Simulation summary

Ca2 Ge1 Si1 Sr2 (Pmn2_1, No. 31) | PET-MAD-S 1.6 (machine-learned potential) | shear modulus (VRH average): 25.58 GPa | aggregate Young's modulus Y (VRH): 61.90 GPa | Poisson's ratio from the Hill-averaged bulk and shear moduli: 0.210 | speed of sound (longitudinal, polycrystalline): 4.632 km s⁻¹ | transverse sound velocity vt of the polycrystalline aggregate: 2.806 km s⁻¹ | Debye temperature from elastic wave velocities: 296.0 K
ZrO2 (zirconium(IV) oxide), thin (100)-oriented layer, about 9 Å thick, with hafnium in place of the outermost zirconium | HSE03 | calculated Eg^dir: 4.417 eV
Cu2InGaO4 (P-3m1), neutral O interstitial, 32-atom cell | DFT-PBEsol (remark: doubtful: the moment doesn't fit the electron count, so bands are partly filled on this k-mesh) | total magnetic moment per cell: 0.864 μ_B | highest spin moment of any atom: 0.168 μ_B
Cu2GeSe3 (copper germanium selenide) (Cm, No. 8), bismuth-on-germanium substitution, 1 of 5 replaced | DFT-PBEsol | density of states N(E) averaged over approximately EF ± 0.4 eV: 0.229 states/eV per atom
tetragonal strontium magnesium tungstate, neutral tungsten-on-magnesium antisite defect, relative to the pure elements, supercell of 40 atoms | DFT (LDA) (remark: doubtful: it includes the strain energy of another functional's geometry) | E_f: 3.78 eV
SiC (carborundum) (I-4m2, No. 119), biaxially strained by +1% in the (001) plane | TPSS | calculated largest eigenvalue gap in the neighborhood of the Fermi level: 1.168 eV | calculated gap between the highest occupied and lowest unoccupied levels: 1.168 eV [lab value: unstrained SiC (4H, P63mc): band gap 3.26 eV (indirect)]
ordered AlP0.2As0.8(11-20) surface (R3m, No. 160), 4.0 Å thick film | PBE+D3 | E_vac − E_CBM: 3.55 eV
ordered Sc0.5Ga0.5N (P4/mmm, No. 123) | RPBE | calculated bandgap energy: 0.00 eV
ordered Zr0.5Hf0.5O2 (P-4m2, No. 115), biaxially strained by +1% in the (001) plane | DFT-PBEsol | calculated largest eigenvalue gap in the neighborhood of the Fermi level: 4.013 eV | calculated gap between the highest occupied and lowest unoccupied levels: 4.013 eV
ordered Ge0.75Si0.25 (P3m1, No. 156), gallium-on-germanium substitution (site 2 of 6), 1 of 24 replaced | rVV10 (remark: doubtful: it includes the strain energy of another functional's geometry) | energy of substitution: 0.08 eV
β-PbO (Pbcm), neutral O vacancy, 32-atom cell, Pb-rich | DFT-r2SCAN (remark: doubtful: it includes the strain energy of another functional's geometry) | E_f: 1.01 eV
InGa4PSb4 (Cm), (010) surface, 4.3 Å film | PBEsol+D3(BJ) (remark: doubtful: it includes the strain energy of another functional's geometry) | surface energy: 0.70 J m⁻²
C1 In2 O1 (P3m1, No. 156) | revPBE+D3(BJ) (remark: doubtful: it includes the strain energy of another functional's geometry) | formation enthalpy: -0.05 eV per atom
KLaZrSnO6 (I4/mmm) | DFT-PBE | V/N: 14.1 Å^3/atom
Ir (iridium), neutral oxygen interstitial, relative to the pure elements, supercell of 27 atoms | DFT-PBEsol (remark: doubtful) | E_f: 4.86 eV
PbTa2SiC2Ge2 (P2) | PET-MAD-S 1.6 (machine-learned potential) | V/N: 19.0 Å^3/atom
ZrMoTe4 (P21/m), neutral Te vacancy (site 4 of 4), 24-atom cell | rVV10 | density of states N(E) averaged over approximately EF ± 0.4 eV: 0.506 states/eV per atom
Mg2SnSiN4 (I-4), neutral Mg vacancy (site 1 of 2), 32-atom cell, from the pure elements | DFT-r2SCAN (remark: doubtful: it includes the strain energy of another functional's geometry) | E_f: 6.76 eV
CsKPb2Br6 (cesium potassium lead bromide) (Amm2, No. 38) | DFT-PBEsol | formation enthalpy: -1.38 eV per atom
ordered In0.5Ga0.5S (P-3m1, No. 164), ultrathin sheet, layer count 1 | SevenNet-0 (machine-learned potential) (remark: doubtful: it includes the strain energy of another functional's geometry) | formation enthalpy: -0.57 eV per atom
As1 Ga3 P1 Sb1(010) surface (Imm2, No. 44), 8.1 Å thick film | DFT-PBEsol | average nearest-neighbour interatomic distance: 2.429 angstrom | separation of the film's two opposite outermost atomic planes: 6.765 angstrom | smallest interatomic separation: 2.324 angstrom
Pb (elemental lead), thin (0001)-oriented layer, about 12 Å thick, with germanium in place of the outermost lead | DFT-PBEsol | average nearest-neighbour interatomic distance: 3.047 angstrom | vertical distance between the top and bottom atoms: 7.742 angstrom | separation between a replacement atom and the closest atom in the rest of the thin film: 3.047 angstrom
HfTe2 (hafnium(IV) telluride) (P-3m1, No. 164) | DFT (LDA) | density of states N(E) averaged over approximately EF ± 0.2 eV: 0.309 states/eV per atom | mean carrier speed at the Fermi energy: 5.223 10⁵ m/s
orthorhombic LaBCO, neutral oxygen vacancy (site 4 of 4), 26 atoms per supercell | DFT-PBE | density of states N(E) averaged over approximately EF ± 0.4 eV: 0.297 states/eV per atom